Calculated properties

DD-RSH-CAM run on MgZn₇Se₈ (F4̄3m, no. 216), P replacing Se, ordered alloy, 16e site, 3 Zn + 1 Mg neighbours at a mean 2.47 Å finished: d_min(P–Zn), q = +1 = 2.36 Å, off-center displacement of P (charge state +1) = 0.81 Å, d_min(P–Zn), q = 0 = 2.35 Å, off-center displacement of P (charge state 0) = 0.17 Å, d_min(P–Zn), q = -1 = 2.30 Å, off-center displacement of P (charge state -1) = 0.04 Å